Computed values

beta-Ga2O3, pair made of gallium-site lithium and gallium-site zirconium, charge 0, spin 1/2, on the Ga site with 4 O at a mean 1.84 Å and the Ga site with 6 O at a mean 2.00 Å, about C1 symmetry, nucleus: Ga with 4 O at 1.83 to 1.86 Å, 3.28 Å from the atom with the most spin
functional: HSE06
remark: the isotropic part lacks core polarization
⁶⁹Ga principal hyperfine coupling constant (smallest in magnitude): -15.3 MHz
⁶⁹Ga A-tensor eigenvalue of intermediate magnitude: -16.8 MHz
⁶⁹Ga A-tensor eigenvalue of largest magnitude: -17.0 MHz

α-GaN, pair made of gallium-site cadmium and a nitrogen vacancy, charge +1, spin 1/2, about Cs symmetry, nucleus: Ga with 4 N at 1.93 to 1.99 Å, 5.16 Å from the atom with the most spin
functional: HSE06
remark: this charge is never the stable one; rough, as it's sensitive to the k-mesh; the isotropic part lacks core polarization
⁶⁹Ga principal hyperfine coupling constant (smallest in magnitude): 20.2 MHz
⁶⁹Ga A-tensor eigenvalue of intermediate magnitude: 20.4 MHz
⁶⁹Ga A-tensor eigenvalue of largest magnitude: 24.8 MHz